Computed values

Q: What does mBEEF give for Sc5CuSe2S6 [R3m] (remark: doubtful: it includes the strain energy of another functional's geometry)?
A: The E_mix (ref. Sc5CuS8 and Sc5CuSe8, both F-43m) is 5.355 meV atom⁻¹.